DFT results

## amorphous Ga-Zn-O with Ga:Zn = 2:1, O atom (bonded to 1 Ga and 2 Zn; 3.32 Å from the defect) at interstitial H (charge +1; as a hydroxyl; nearest metals Zn at 2.4 Å, Ga at 2.4 Å, Ga at 2.6 Å, Zn at 2.6 Å and Ga at 2.8 Å)
r²SCAN results
remark: not checked against measurements; a learned potential made the glass; includes a lasting rearrangement of the glass; without the cell's charged background, about 0.2 eV higher per unit of positive charge; with the core hole its sign may differ
initial-state O 1s binding energy relative to the average for oxygen in the defect-free film: -0.47 eV
initial-state oxygen 1s core-electron binding energy minus that of the same atom without the defect: -0.04 eV